Simulation summary

Task: estimate the ωB97M-V//r2SCAN+rVV10 result for the reaction C2H5* + H* → C2H6(g) (recombinative desorption) at two bonded surface atoms (In-C2H5 and P-H) on otherwise clean (110)-oriented InP surface (1.47 nm² cell) (remark: not checked against measurements).
Answer: reaction energy to the separated products -0.04 eV, ΔE_rxn (adsorbed products, before desorption) -0.38 eV and product desorption energy 0.34 eV

Q: What does TASK give for N_O + F near the interface of amorphous SiO2 on amorphous InGaZnO4 (6.5 Å into the amorphous InGaZnO4 from interface 1) (remark: one site in one model; a metastable level in HSE06; the glass itself may hold the carrier; includes a wider rearrangement of the stack; its depth differs with its charge; the same calculation in HSE06 missed its lab check)?
A: The defect level (+1/0) above E_V of a-InGaZnO4 is 1.89 eV.

Q: What does r2SCAN+rVV10 give for beryllium incorporated on the cadmium sublattice (Be_Cd) in CdMg3Te4 (P-43m) (an ordered alloy)?
A: The Bader charge of the Be atom in charge state 0 is 1.56 e.

Task: estimate the harmonic transition-state theory on rev-vdW-DF2 result for the reaction CH2CH* → CH2* + CH* on Rh(100) (remark: this method missed its lab check on barriers).
Answer: log10 of the forward rate constant in s⁻¹ at 200 °C 1.5, log10 of the forward rate constant in s⁻¹ at 300 °C 3.6, log10 of the forward rate constant in s⁻¹ at 400 °C 5.0 and log10(k_rev/s⁻¹) at 300 °C, per site at unit coverages -1.0

Task: estimate the r2SCAN+rVV10 result for a gain peak (mostly the antisymmetric C-H stretch of CH3 bonded to Si; the lower in wavenumber of 2 such) in the infrared difference spectrum (after less before, reacting groups only, field normal to the surface, 20 cm-1 line width) of the step O-H* + SiMe3(NMe2) → O-SiMe3* + HNMe2 on hydroxyl-bearing (111) face of Y2O3 (bixbyite structure) with 3.1 OH per nm² in bridging sites (1.9 nm² cell) (remark: such values missed their lab check in r2SCAN+rVV10; the product may have lower forms).
Answer: vibrational frequency in the harmonic approximation 3025 cm^-1

Task: estimate the ωB97M-V//ωB97X-D3(BJ) result for the gas-phase dissociation Si(NiPr2)⁺ → Si + NiPr2⁺ (rearranged) (remark: not checked against measurements).
Answer: ΔE of dissociation at 0 K 2.81 eV

Task: estimate the PBEsol (partly with r2SCAN force constants) + T-matrix result for tin incorporated on the phosphorus sublattice (Sn_P) in zinc-blende gallium monophosphide (charge -1) (remark: not checked against measurements; the defect's scattering is probably a little low; a charged defect's resonance can depend on the cell's size).
Answer: frequency of the lowest phonon-scattering resonance, sharp or broad, determined from scattering phase shifts 2.0 THz

Q: What does r2SCAN+rVV10 give for a surface O atom (bonded to H and Si, and to Hf of the adsorbate; 3.3 Å below the adsorbate-free surface's top heavy atom; one of 2 alike) beside intact adsorbed HfF4 on amorphous SiO2 surface with OSiMe3 and OH densities of 2.1 and 2.1 nm⁻², respectively (coverage 0.69 per nm²) (remark: one small patch, and a learned potential made the glass; the surface is metastable, as it has a lower form)?
A: The internuclear distance of the oxygen-hydrogen bond is 0.97 angstrom, the internuclear distance of the oxygen-silicon bond is 1.66 angstrom and the O–Hf(ads) bond length is 2.32 angstrom.

Q: What does HISS + one-dimensional multiphonon theory with HSE06 coupling give for Ru on Si's site in 4H-SiC (P63mc) (on the hexagonal site of Si, net spin 1 μB at charge +1 and 0 μB at charge 0) (remark: such values missed their lab check badly, and real capture can be far faster)?
A: The σ_p (direct multiphonon, 300 K, q = 0) is 1.2e-19 cm².

Q: What does RPBE on r2SCAN geometries give for magnesium incorporated on the hafnium sublattice (Mg_Hf) in HfB2 (hafnium diboride) (P6/mmm) (rich limits set by the pure elements or spontaneous vacancies, ignoring other compounds) (remark: not checked against measurements; may not be converged with the cell's size)?
A: The Mg impurity formation energy in the Hf-rich limit, referenced to bulk Mg is 2.50 eV and the Mg impurity formation energy in the B-rich limit, referenced to bulk Mg is -0.43 eV.

Task: estimate the HSE06 hybrid DFT result for interstitial H near the interfaces of the Si(001)/SiO2/Hf0.5Zr0.5O2 stack (1.3 Å into the amorphous SiO2 from interface 1, the upper (001) face of Si against SiO2, bonded to 1 Si at charge +1, bonded to 1 Si at charge -1, Fermi level at the VBM of Si, against H2 molecules) (remark: one site in one model; its rebonding leaves an atom further out short of a bond; not checked against measurements).
Answer: ΔE_f, charge state 0 1.21 eV

Task: estimate the r2SCAN+rVV10 result for Mn_3 cluster on monolayer MoTe2 (lowest heaped or upright form) (remark: an atom lies within the surface).
Answer: minimum Mn–Mn distance within the cluster 2.10 angstrom, min. distance to a surface tellurium atom 2.40 angstrom, Q_Bader of the cluster 1.02 e, m_s of the cluster (Hirshfeld, net) 3.7 μB and adhesion energy from a single-point free-cluster reference at the supported geometry (positive if bound) 2.88 eV

Task: estimate the r2SCAN meta-GGA result for an O atom (bonded to 1 In, 1 Ga and 1 Zn; to 1 In, 1 Ga and 2 Zn without the defect; 2.67 Å from the defect) at an O vacancy holding one H (charge -1; as H on metal; the missing O was bonded to 1 In, 1 Ga and 2 Zn; nearest metals Zn at 1.6 Å, Zn at 1.8 Å, Ga at 2.2 Å, In at 2.3 Å and Zn at 2.6 Å) in amorphous In-Ga-Zn oxide (In:Ga:Zn = 1:3:6) (remark: not checked against measurements; a learned potential made the glass; it may ionize in a larger cell; metals trap two of the electrons, and in HSE06 such forms are almost never as stable as charge +1; without the cell's charged background, about 0.2 eV higher per unit of positive charge; with the core hole its sign may differ).
Answer: initial-state O 1s core-level shift (CLS) from the mean O binding energy in the defect-free film -0.31 eV and initial-state contribution to the O 1s binding energy shift, referenced to the same atom with no defect present -0.16 eV

Task: estimate the r2SCAN+rVV10 result for wurtzite ZnO doped with 8.33% Be on the cation sites ((0001) film at 0% biaxial strain, one quasi-random Zn44Be4O48 cell).
Answer: average AIM (Bader) charge of Be 1.76 e

Task: estimate the LAK on r2SCAN geometries result for a hydroxyl's H at interstitial H (charge +1) in In-Ga-Zn oxide (amorphous, 2:2:1 metal atomic ratio) (remark: such values missed their lab check, which had only other elements; a learned potential made the glass; some sites include a lasting rearrangement of the glass).
Answer: mean abs(C_Q) of ²H over 4 sites where the attached O is coordinated by 3 In 0.217 MHz

Q: What does LC-ωPBE-D3(BJ)/SMD//B3LYP-D4 give for the aqueous oxidation of the Ge-Si bond of Ge(OSiH3)2(SiH3)-SiH3 (a cluster model of SiGe under its native oxide) by H2O2 (3 further explicit waters, etchant at 1 mol/L, multistep oxidation) (remark: this method missed its lab check; no saddle was found, so a constrained structure stands in for it; in ωB97M-V/SMD it lies below a neighboring minimum, so is no barrier from that side)?
A: The relative free energy of TS2 at 25 °C (Ge-Si cleavage, separated reactants taken as zero) is 81.6 kJ mol⁻¹.

Q: What does HSE06 hybrid DFT give for germanium incorporated on the aluminum sublattice neighboring hafnium incorporated on the aluminum sublattice (Ge_Al–Hf_Al) in 2H-aluminium nitride (charge -1, spin 1/2, about Cs symmetry, nucleus: Hf with 4 N at 2.00 to 2.23 Å and 1 Ge at 2.59 Å, part of the defect and with the most spin) (remark: hardly checked against measurements for such a metal; the orbital term is left out, and may be large; the isotropic part lacks core polarization)?
A: The A_iso(¹⁷⁷Hf) is -21.8 MHz and the ¹⁷⁷Hf dipolar HFC A_dip (A∥ = A_iso + 2A_dip) is -8.51 MHz.

Q: What does HISS give for interstitial oxygen (O_i) in monoclinic gallia (net spin 0 μB at charge 0 and 1 μB at charge -1, in a metastable form at charge 0) (remark: a lower electronic state was found; one charge is never the lowest (negative U); one vibration describes it poorly; from an extrapolated curve; such barriers missed their lab check, and real ones can be far lower)?
A: The electron capture barrier from Marcus theory (initial charge state 0) is 0.63 eV.

Q: What does RPBE on rescaled r2SCAN geometries give for cleavage along the (111) plane of HfN (hafnium(III) nitride) (Fm-3m) (with a stepped cut in a cell of 3.20 × 5.54 Å) (remark: not checked against measurements; may be of another magnetic state)?
A: The relaxed cleavage energy (sum over both faces, most stable structure found in r2SCAN) is 4.11 J m⁻².

Q: What does rev-vdW-DF2 give for BH3* on Ir(211) at an acac precoverage of 1.6 nm⁻² (1.82 nm² cell, acac: acetylacetonate) (remark: a bond is so stretched that an adsorbate may be little more than its pieces; an adsorbed state may be short-lived; the layer has a lower arrangement that the search missed; the search may have missed a lower arrangement of the layer)?
A: The minimum bond length from adsorbed-species boron to surface iridium is 2.19 angstrom, the minimum bond length from adsorbed-species hydrogen to surface iridium is 1.67 angstrom and the internal B-H bond length of the adsorbate is 1.22 angstrom.

Q: What does optB88-vdW//rev-vdW-DF2 give for Mo(C6H6)2(a) → Mo(C6H6)(a) + C6H6(a) on the molybdenum (321) surface (remark: this method puts whole depositions too far uphill; an adsorbate's ring lies on the surface, and has nearly left its metal)?
A: The reaction energy at infinite separation of the adsorbed species is -0.67 eV.

Task: estimate the r2SCAN on r2SCAN+rVV10 geometries result for an O atom (bonded to C and Si, and to Cu of the surface; one of 2 alike) of intact adsorbed Si(OMe)4 on bare Cu(111) (coverage 1.14 per nm²).
Answer: Bader atomic charge q(O) in the electronic ground state -1.38 e, Bader charge of O with the core hole (hole charge included) -0.82 e and number of electrons gained by the adsorbate on core-hole formation from Bader analysis, which overestimates the charge transfer 0.34

Task: estimate the optB86b-vdW result for a 3-layer InSe slab stacked AbbA BaaB AbbA from bottom to top (sites lettered from the bottom, anions in capitals) (remark: not checked against measurements; sensitive to the choice of valence shells).
Answer: interlayer binding energy per interface 18.51 meV Å⁻²

Task: estimate the r2SCAN + transition-state theory result for interstitial H in amorphous Ga-Zn oxide (Ga:Zn = 1:1) (162-atom sample no. 4) (remark: a learned potential made the glass; the activation energy is too high, to judge by measurements).
Answer: log D (base 10, D in cm²/s) at 100 °C with E_F pinned at the CBM and trapping in the -1 charge state -15.2, log D (base 10, D in cm²/s) at 200 °C with E_F pinned at the CBM and trapping in the -1 charge state -12.4, log D (base 10, D in cm²/s) at 300 °C with E_F pinned at the CBM and trapping in the -1 charge state -10.6 and log D (base 10, D in cm²/s) at 400 °C with E_F pinned at the CBM and trapping in the -1 charge state -9.4